[MACE-MPA-0 (machine-learned potential)] Ta5Zr2 (I4/mmm, tetragonal): volume = 19.6 Å³/atom
[MS-PBEl] CrPd2Zn6 (C2/m): density of states within about 0.2 eV of the Fermi level = 0.345 states/eV per atom, spin polarisation near the Fermi level = 15.77 %, largest spin moment on one atom = 3.612 μB
[WC] Zr6MnAu (Pmmm) (remark: doubtful: it includes the strain energy of another functional's geometry): energy relative to the I4/mmm order = -41.51 meV/atom
[PET-OMat-S (machine-learned potential)] NbTa4CrC6 (P2/m, monoclinic) (remark: without LO-TO splitting): highest zone-center phonon frequency = 663 cm-1
[r²SCAN] Ta2TiWN2 (P21/m): density = 13.78 g/cm³, mean distance to the nearest neighbour = 2.196 Å, lattice constant a = 6.215 Å, lattice constant b = 3.099 Å, lattice constant c = 7.776 Å, β of the conventional cell = 90.63 °
[GGA-PBEsol] Co2NiCu3Sn2 (Pm), -0.5% uniaxial strain along [001]: lattice constant a = 4.646 Å, lattice constant b = 4.226 Å, lattice constant c = 5.289 Å, density = 9.667 g/cm³, mean distance to the nearest neighbour = 2.548 Å, shortest distance from Co to its first shell of neighbours = 2.520 Å
[HLE16] WMg3N4 (C2/m, monoclinic): mean electron effective mass = 1.64 m_e
[DFT-LDA] Zr3Se2Te4 (P-3m1, trigonal): density of states within about 0.2 eV of the Fermi level = 0.304 states/eV per atom